PBE+U run on Mg2MnTa2O8 (C2/c) finished: net magnetization = 0.00 Bohr magnetons per atom
PBE run on ZrNiSi2 (P4/mmm), on the lattice of TiNiSi2 finished: net magnetization = 0.00 Bohr magnetons per atom
PBEsol run on MgNi2O3 (P-3m1), -2% biaxial strain in the (0001) plane finished: net magnetization = 0.67 Bohr magnetons per atom
PBEsol run on MgCu3O4 (P-43m), at 8 GPa finished: net magnetization = 0.00 Bohr magnetons per atom